DFT results

- HfTi₃N₄ (Cmmm, #65), (100) biaxial strain, ε = +1%: DFT-PBEsol computed E_gap 0.0 eV
- GeCSi₆ (R3, #146), (0001) biaxial strain, ε = -2%: LAK computed E_gap 0.0 eV
- TaHfSe4 (P-6m2), on the lattice of TaMoSe4: DFT (LDA) computed E_gap 0.0 eV
- α-aluminum fluoride (R3̄c, #167), at a pressure of 4 GPa: PBE0@PBE computed E_gap 11.3 eV; vs experiment: AlF3 (R-3c) at ambient pressure: band gap = 11.0 eV (approximate value)
- MnTa₂NbO₈ (Imm2, #44): DFT (r2SCAN) (remark: not the ground state) computed E_gap 0.0 eV
- Zr₂TiSiO₈ (I4̄m2, #119): B3LYP computed E_gap 5.5 eV
- cubic cesium lead bromide: HSE06@PBE computed E_gap 2.1 eV
- CsMgI3 (P63/mmc), on the lattice of CsMnI3: DFT-PBEsol computed E_gap 2.8 eV; vs experiment: unstrained CsMgI3 (CsNiCl3 type, P63/mmc): band gap = 4.8 eV (approximate value)
- GeSi₃ (P2/m, #10): HSE06@PBE computed E_gap 1.1 eV
- BaAg2S2 (P-3m1), -1.5% biaxial strain in the (10-10) plane: HSE06@PBE computed E_gap 2.0 eV
- H₂TaNbO₆ (R3, #146): DFT-PBE computed E_gap 2.4 eV
- Ga₂AlPAs₂ (P3m1, #156), uniaxial strain ∥ [0001]: +2.4%, transverse dimensions constant: PBE0@PBE computed E_gap 2.0 eV
- InGa₇Te₃Se₅ (P3m1, #156), shear strain of +3.38% between the [112̄0] and [0001] directions: PBE0@PBE computed E_gap 1.4 eV
- CaCdSi₂O₆ (C2/c, #15), at the lattice parameters of CaZnSi₂O₆: PBE0 computed E_gap 6.6 eV
- Ti₃W₃C₅ (Cm, #8), (001) biaxial strain, ε = +0.8%: WC computed E_gap 0.0 eV
- body-centered cubic strontium: PBEsol+SOC computed E_gap 0.0 eV; vs experiment: Sr (phase not stated): band gap = 0 eV (metallic, no gap)
- W₃MoSe₄Te₄ (Pm, #6), shear strain of +2.4% between the [001] and [010] directions: r²SCAN+rVV10 computed E_gap 0.0 eV
- Ti2Mo2SeTe7 (P3m1), -0.8% biaxial strain in the (0001) plane: DFT (LDA) computed E_gap 0.0 eV
- In2B3N5 (Fmm2), at 1 GPa: SCAN computed E_gap 2.1 eV
- Ba₂InSbS₅ (Cmc2₁, #36): HSE06@PBE computed E_gap 1.8 eV
- VSi₅C₆ (P3m1, #156): DFT (r2SCAN) computed E_gap 0.0 eV
- HfWC₂ (R3̄m, #166): rSCAN computed E_gap 0.0 eV
- CaVAsO₆ (Cm, #8), +1% (001) biaxial strain, out-of-plane dimension fixed: mBJ computed E_gap 3.1 eV
- high quartz (silica), (0001) biaxial strain, ε = -3%: GLLB-SC computed E_gap 9.6 eV; vs experiment: unstrained SiO2 (amorphous, fused silica): band gap = 9.0 eV (298 K)